Calculated properties

Compound & Space group & Theory & Bulk modulus B$_0$ [GPa] \\
\hline
ReHg$_2$O$_5$ & P2$_1$/c & r2SCAN meta-GGA & 16 \\
Al$_2$GeSb$_2$SiO$_{12}$ & Cmm2 & r²SCAN+rVV10 & 249 \\
GdBiV5O14(PO4) & P1 & r2SCAN meta-GGA & 29 \\
TiTaAl2 & I4/mmm & r2SCAN meta-GGA & 145 \\